Calculated properties

## K2Sr2OI4 (space group Ibam)
r2SCAN+rVV10 results
E_f: -2.06 eV per atom

## TaFeP (space group F-43m)
r2SCAN results
Debye average elastic wave velocity (vm): 3.75 km/s
longitudinal sound velocity along the fastest direction: 6.11 km/s
slowest speed of sound in any crystal direction: 3.35 km/s
polycrystalline acoustic impedance: 64.4 MRayl
minimum lattice thermal conductivity at 300 K (Cahill model): 1.05 W/m-K

## RbVBr3 (space group P6_3/mmc)
r2SCAN+U+rVV10 results
max. atomic moment: 2.54 μB
magnetization: 0.00 T
energy gain of the FM state over the most stable alternative spin configuration: -95 meV per magnetic atom
measured: ordered moment = 1.53 μB (for V, neutron diffraction)

## Na2Au (space group I4/mcm)
PBEsol results
E_f: -0.22 eV per atom